DFT results

β-molybdenum monoboride, neutral v_B, 28-atom cell by GGA-PBEsol => largest shift of a host atom 0.033 Å
Mg2CdZn3Te6 in No. 156, neutral O_i, 36-atom cell by GGA-PBEsol => largest shift of a host atom 0.718 Å
InN (indium nitride) in No. 216, neutral N_i, 32-atom cell by GGA-PBEsol => largest shift of a host atom 0.615 Å
ordered Sc0.75Al0.25N in No. 221, neutral O_i, 32-atom cell by GGA-PBEsol => largest shift of a host atom 0.525 Å